crystal, space group, system, theory, result, observed
ordered GaP₀.₅As₀.₅(100) surface, No. 115, thickness t = 5.9 Å, HSE06@PBE, computed smallest direct gap 1.456 eV, "GaP0.5As0.5 (alloy, F-43m): smallest direct gap = 2.04 eV (polycrystal, 1e+17 carriers per cm³, 300 K, electroreflectance)"
AlGa₂As₃, No. 6, "neutral Ga-on-Al antisite defect (Ga_{Al}) (site 2 of 2), 24-atom cell, chemical potentials of the pure elements", DFT (PBE), formation energy 0.3 eV, -
ordered InP₀.₅Sb₀.₅(11-20) surface, No. 160, thickness t = 4.4 Å, PET-OMat-S (machine-learned potential), surface energy per unit area 0.3 J/m2, -
CoPt2NiSi2, R3m, "(11-20) surface, 5.7 Å film", PET-OMat-S (machine-learned potential), surface energy per unit area 1.8 J/m2, -